DFT results

rSCAN predicts that Ba2AuBi [Fm-3m] (remark: doubtful: it includes the strain energy of another functional's geometry) has a formation energy from the elements of -1.00 eV/atom.

r²SCAN+rVV10 predicts that V2MoTe6 [C2/m] has a formation energy from the elements of -0.34 eV/atom.

r²SCAN+D4 gives AgAuBi₂O₄ (silver gold bismuth oxide) [No. 12] a formation energy from the elements of -0.82 eV/atom.

DFT-r2SCAN gives CsCu2VS4 [Ama2] a formation energy from the elements of -1.03 eV/atom.

AM05 predicts that Y4SbP2Se [P2/m] (remark: doubtful: it includes the strain energy of another functional's geometry) has a formation energy from the elements of -1.59 eV/atom.

DFT-HSE06 gives TiPt₂Ge₃ (titanium platinum germanide) [No. 6] a formation energy from the elements of -0.50 eV/atom.

PET-OMat-S (machine-learned potential) predicts that NaCd₂GaSe₄ (sodium cadmium gallium selenide) [No. 82] has a formation energy from the elements of -0.71 eV/atom.

DFT-r2SCAN gives Y₂NBi [No. 129] a formation energy from the elements of -1.52 eV/atom.